{"compound": "amorphous-phase InGaZnO4", "system": "Ga atom (bonded to 4 O at 1.83 to 1.87 Å), defect-free, melt-quenched sample 7", "method": "r2SCAN with semicore states", "remark": "such values missed their lab check; a learned potential made the glass", "quadrupole coupling C_Q of ⁷¹Ga [MHz]": -14.1}